With DFT (PBEsol), we obtain for rhombohedral Na13Ca2U2P3 (R-3m, no. 166) (compare: mixture) a GGA-PBEsol bandgap Eg of 0.00 eV.